Calculated properties

Q: What does revTPSS give for niningerite (MgS)?
A: The harmonic average of the effective mass of holes over crystal directions is 0.501 m_0.

Task: estimate the PBE+D3(BJ) result for tetragonal Hg1 Mg1 S2 (space group P-4m2, #115) (ε_[001] = -1%, uniaxial).
Answer: harmonic average of the effective mass of holes over crystal directions 0.344 m_0, E_strained − E_unstrained 0.158 meV atom⁻¹ and uniaxial stress σ (positive in tension) -0.201 GPa

In experiments on unstrained SiC (3C, F-43m), the hole mass is 0.45 m_e.
Task: estimate the PBE+D3 result for 3C-SiC (ε_[110] = -2%, uniaxial) (remark: doubtful).
Answer: harmonic average of the effective mass of holes over crystal directions 0.507 m_0, E_strained − E_unstrained 6.095 meV atom⁻¹ and uniaxial stress σ (positive in tension) -9.561 GPa

Task: estimate the WC result for tetragonal Ag1 Ca1 F1 Te1 (space group P4/nmm, #129) (remark: doubtful).
Answer: harmonic average of the effective mass of holes over crystal directions 0.417 m_0

Task: estimate the WC result for zinc-blende SiGe (space group F-43m, #216).
Answer: harmonic average of the effective mass of holes over crystal directions 0.146 m_0

Task: estimate the r2SCAN meta-GGA result for rock-salt RbCl.
Answer: harmonic average of the effective mass of holes over crystal directions 1.802 m_0

Task: estimate the GGA-PBEsol result for monoclinic Cu3 Ga1 In2 O6 (space group C2/m, #12) (remark: doubtful).
Answer: harmonic average of the effective mass of holes over crystal directions 4.255 m_0

Q: What does PBEsol+D3 give for β-cristobalite SiO2 (space group I-42d, #122) (remark: doubtful: it relaxed to a cell whose proportions differ from the given one's by over 8%)?
A: The harmonic average of the effective mass of holes over crystal directions is 5.046 m_0.

Task: estimate the GGA-PBE result for GaBP2 (space group P-4m2).
Answer: harmonic average of the effective mass of holes over crystal directions 0.244 m_0

Q: What does GGA-PBEsol give for GaAl3Sb4 (space group P3m1)?
A: The harmonic average of the effective mass of holes over crystal directions is 0.137 m_0.

Task: estimate the r2SCAN meta-GGA result for cubic Ag1 Bi1 Cl6 Rb2 (space group Fm-3m, #225) (using the Cs2AgBiCl6 cell parameters).
Answer: harmonic average of the effective mass of holes over crystal directions 0.436 m_0

Task: estimate the WC result for K2NiF4-type Cs2CdCl4 (space group I4/mmm).
Answer: harmonic average of the effective mass of holes over crystal directions 0.779 m_0

Q: What does revPBE give for tetragonal Hg1 S3 Zn2 (space group I-4m2, #119)?
A: The harmonic average of the effective mass of holes over crystal directions is 0.299 m_0.

Task: estimate the LAK result for antifluorite Li2Se (space group Fm-3m, #225).
Answer: harmonic average of the effective mass of holes over crystal directions 0.666 m_0

Task: estimate the r2SCAN meta-GGA result for antifluorite Rb2Se (space group Fm-3m, #225) ((001) in-plane biaxial strain of +1.2%) (remark: doubtful).
Answer: harmonic average of the effective mass of holes over crystal directions 2.655 m_0

Task: estimate the MS2 result for NaTlO2 (space group R-3m) (at 1.5 GPa).
Answer: harmonic average of the effective mass of holes over crystal directions 1.088 m_0

Measurements on unstrained ZnTe (zincblende, F-43m) find a hole mass of 0.6 m_e.
Task: estimate the rSCAN result for ZnTe (space group F-43m) (-1% biaxial strain in the (110) plane).
Answer: harmonic average of the effective mass of holes over crystal directions 0.228 m_0, E_strained − E_unstrained 2.152 meV atom⁻¹ and ⟨σ∥⟩ (tension positive) -1.033 GPa

Task: estimate the WC result for trigonal Ca1 Mg2 Sb2 (space group P-3m1, #164) (-1.5% biaxial strain in (0001), no Poisson relaxation).
Answer: harmonic average of the effective mass of holes over crystal directions 0.221 m_0

Task: estimate the PW91 result for cubic Ca3 Pb1 Te4 (space group Pm-3m, #221).
Answer: harmonic average of the effective mass of holes over crystal directions 0.140 m_0

Task: estimate the PBE+D3(BJ) result for CdCl2-type CdBr2 (under uniaxial strain of +4.5% in the [11-20] direction, other dimensions fixed) (remark: doubtful).
Answer: harmonic average of the effective mass of holes over crystal directions 1.319 m_0

Task: estimate the TPSS result for B3PAsSb (space group Imm2).
Answer: harmonic average of the effective mass of holes over crystal directions 0.238 m_0

Q: What does r2SCAN meta-GGA give for antifluorite Li2Te?
A: The harmonic average of the effective mass of holes over crystal directions is 0.501 m_0.

Q: What does DFT-LDA give for rock-salt BaTe (space group Fm-3m) (+2% biaxial strain in the (110) plane, other dimensions held)?
A: The harmonic average of the effective mass of holes over crystal directions is 0.365 m_0, the E_strained − E_unstrained is 7.745 meV atom⁻¹ and the ⟨σ∥⟩ (tension positive) is 1.498 GPa.

Q: What does DFT-LDA give for BN (space group Fmm2) (at 4 GPa)?
A: The harmonic average of the effective mass of holes over crystal directions is 0.871 m_0.

In experiments on unstrained InP (F-43m), the hole mass is 0.6 m_e (298 K, density-of-states).
Q: What does GGA-PBE give for cubic InP (space group F-43m, #216) (ε_[001] = +3%, uniaxial)?
A: The harmonic average of the effective mass of holes over crystal directions is 0.074 m_0, the E_strained − E_unstrained is 4.213 meV atom⁻¹ and the uniaxial stress σ (positive in tension) is 1.760 GPa.

Q: What does PBEsol+D3 give for Li3Sb (space group Fm-3m) (-0.8% uniaxial strain along [110])?
A: The harmonic average of the effective mass of holes over crystal directions is 0.271 m_0, the E_strained − E_unstrained is 0.241 meV atom⁻¹ and the uniaxial stress σ (positive in tension) is -0.609 GPa.

Q: What does r2SCAN meta-GGA give for tetragonal Ga1 N2 Y1 (space group P-4m2, #115) ((001) in-plane biaxial strain of -3%)?
A: The harmonic average of the effective mass of holes over crystal directions is 1.318 m_0, the E_strained − E_unstrained is 13.11 meV atom⁻¹ and the ⟨σ∥⟩ (tension positive) is -4.868 GPa.

Q: What does GLLB-SC give for ScCuS2 (space group P3m1) (-0.8% uniaxial strain along [0001])?
A: The harmonic average of the effective mass of holes over crystal directions is 0.611 m_0.

Measurements on ZnSe (zincblende, F-43m) at ambient pressure find a hole mass of 0.6 m_e (300 K).
Q: What does mBJ give for zinc-blende ZnSe (space group F-43m) (at 1.5 GPa)?
A: The harmonic average of the effective mass of holes over crystal directions is 0.395 m_0.

Task: estimate the GGA-PBEsol result for cubic Cl1 F3 Sr2 (space group Pn-3m, #224) (remark: doubtful).
Answer: harmonic average of the effective mass of holes over crystal directions 1.421 m_0

Task: estimate the LAK result for rock-salt SrS.
Answer: harmonic average of the effective mass of holes over crystal directions 0.607 m_0

Task: estimate the GGA-PBE result for rock-salt BaS ((001) in-plane biaxial strain of -1%).
Answer: harmonic average of the effective mass of holes over crystal directions 0.573 m_0, E_strained − E_unstrained 2.222 meV atom⁻¹ and ⟨σ∥⟩ (tension positive) -1.074 GPa